Calculated properties

indium monoselenide, ultrathin sheet by PBEsol => calculated bandgap 1.7 eV
VMoSTe3 (space group P3m1) by rVV10 => calculated bandgap 0.0 eV
In2GaAlN4 (space group Cm) by HSE06@PBE => calculated bandgap 1.6 eV
Cd4SeTe3 (space group P-4m2), on the lattice of Hg4SeTe3 by PBEsol => calculated bandgap 0.5 eV
CoPdNi2 intermetallic (space group R3m) by PBE => calculated bandgap 0.0 eV
BiGaS3 (bismuth gallium sulfide), ultrathin sheet by TPSS => calculated bandgap 1.9 eV
titania (space group Fd-3m), +2.25% biaxial strain in the (001) plane by GW (G0W0@PBE) => calculated bandgap 5.5 eV [experiment: unstrained TiO2 (phase not stated): band gap 3.2 eV (pure)]
zinc-blende AlP (space group F-43m), +1.6% biaxial strain in the (110) plane by GW (G0W0@LDA) => calculated bandgap 2.3 eV [experiment: unstrained AlP (zincblende, F-43m): band gap 2.45 eV (298 K, indirect)]
Pb3SeO6 (space group P21/m) by PBE0@PBE => calculated bandgap 4.0 eV
WMoSeTe3 (space group P3m1) by GW (G0W0@PBE) => calculated bandgap 1.0 eV
Si7Ge3Sn4 (space group R3m), +1% biaxial strain in the (10-10) plane by r2SCAN => calculated bandgap 0.0 eV
ordered GeS0.125Se0.875 (space group Cm), -1.5% uniaxial strain along [010] by rev-vdW-DF2 (remark: doubtful: the k-points may have missed a band edge, or a crossing of bands) => calculated bandgap 0.7 eV
ZnIn2SnO6 (zinc indium tin oxide) (space group P-6m2), at 15 GPa by LDA => calculated bandgap 0.0 eV
NaSrP (sodium strontium phosphide) (space group P-62m), -1% biaxial strain in the (0001) plane by HSE06@PBE => calculated bandgap 2.1 eV
wurtzite zinc sulphide, +2% biaxial strain in the (10-10) plane by PBE => calculated bandgap 1.8 eV [experiment: unstrained ZnS (2H, P63mc): band gap 3.91 eV (2 K, gap at Gamma)]
YScSi2O7 (space group C2), +5.4% shear strain between [010] and [100] by GW (G0W0@PBE) => calculated bandgap 7.6 eV